{"formula": "manganese", "sg": "R-3m, No. 166", "xc": "LDA", "lowest optical phonon at the zone centre (negative if imaginary) [cm⁻¹]": 134.2}